Calculations on InxGa1−xAs (x = 0.875)/AlAs1−xSbx (x = 0.1875), (001) orientation, at the in-plane lattice constant of InP with HSE06 with spin–orbit coupling yield an electron barrier from the first layer into the second of 0.808 eV, a hole barrier from the first layer into the second of 0.313 eV, a calculated first layer's gap of 0.369 eV and a calculated second layer's gap of 1.49 eV.
With HSE06 with spin–orbit coupling, we obtain for InAs1−xPx (x = 0.375)/InP, (001) orientation, at the in-plane lattice constant of InP an electron barrier from the first layer into the second of 0.294 eV, a hole barrier from the first layer into the second of 0.394 eV, a calculated first layer's gap of 0.697 eV and a calculated second layer's gap of 1.38 eV.
Calculations on InAs/In0.5625Al0.4375As on In0.8125Al0.1875As(001) with HSE06 with spin–orbit coupling yield an electron barrier from the first layer into the second of 0.573 eV, a hole barrier from the first layer into the second of 0.211 eV, a calculated first layer's gap of 0.313 eV and a calculated second layer's gap of 1.10 eV.
Calculations on InxAl1−xN (x = 0.125)/AlxGa1−xN (x = 0.875), (0001) orientation, at the in-plane lattice constant of AlN with HSE06 with spin–orbit coupling yield an electron barrier from the first layer into the second of 0.609 eV, a calculated first layer's gap of 4.46 eV and a calculated second layer's gap of 5.33 eV.
Calculations on Si1−xGex (x = 0.28125)/Si, (110) orientation, at the in-plane lattice constant of Si with HSE06 with spin–orbit coupling yield an electron barrier from the first layer into the second of -0.0611 eV, a hole barrier from the first layer into the second of 0.308 eV, a calculated first layer's gap of 0.876 eV and a calculated second layer's gap of 1.12 eV.
Calculations on AlAs/AlP on AlAs0.4375P0.5625(110) with HSE06 with spin–orbit coupling yield an electron barrier from the first layer into the second of -0.156 eV, a hole barrier from the first layer into the second of 0.589 eV, a calculated first layer's gap of 1.72 eV and a calculated second layer's gap of 2.16 eV.
With a dielectric-dependent hybrid with spin–orbit coupling, we obtain for SrZrxGe1−xO3 (x = 0.25)/SrxPb1−xTiO3 (x = 0.5), (001) orientation, at the in-plane lattice constant of Sr0.5Pb0.5TiO3 (remark: this method failed a lab check: barrier for electrons) an electron barrier from the first layer into the second of -1.03 eV.
With HSE06 with spin–orbit coupling, we obtain for ZnxCd1−xSe (x = 0.1875)/Zn0.375Cd0.25Mg0.375Se0.8125Te0.1875, (001) orientation, at the in-plane lattice constant of InP an electron barrier from the first layer into the second of 0.625 eV, a hole barrier from the first layer into the second of -0.0371 eV, a calculated first layer's gap of 1.46 eV and a calculated second layer's gap of 2.05 eV.
With HSE06 with spin–orbit coupling, we obtain for Si1−xGex (x = 0.125)/Si, (110) orientation, at the in-plane lattice constant of Si an electron barrier from the first layer into the second of -0.0320 eV, a hole barrier from the first layer into the second of 0.139 eV, a calculated first layer's gap of 1.02 eV and a calculated second layer's gap of 1.12 eV.
With HSE06 with spin–orbit coupling, we obtain for Si0.375Ge0.625/Si0.125Ge0.875 on Ge(110) an electron barrier from the first layer into the second of 0.0189 eV, a hole barrier from the first layer into the second of -0.155 eV, a calculated first layer's gap of 0.903 eV and a calculated second layer's gap of 0.767 eV.
Calculations on InP/In0.9375Al0.0625As0.25P0.75, (001) orientation, at the in-plane lattice constant of InP with HSE06 with spin–orbit coupling yield an electron barrier from the first layer into the second of -0.0308 eV, a hole barrier from the first layer into the second of -0.128 eV, a calculated first layer's gap of 1.38 eV and a calculated second layer's gap of 1.23 eV.
Calculations on GaP/AlxGa1−xP (x = 0.25), (001) orientation, at the in-plane lattice constant of GaP with HSE06 with spin–orbit coupling yield an electron barrier from the first layer into the second of -0.139 eV, a hole barrier from the first layer into the second of 0.147 eV, a calculated first layer's gap of 2.22 eV and a calculated second layer's gap of 2.23 eV.